| Compound | Space group | Case | Theory | Remark | E_sp − E_unrec (∥ c), saddle point minus unreconstructed defect [eV] |
|---|---|---|---|---|---|
| Al5W | P6322 | W_{i} defect | RPBE | the same calculation in r2SCAN missed its lab check on diffusion in compounds; its lowest form is W on Al's site plus Al interstitial; a lower path may exist; may depend on the cell's size | 0.33 |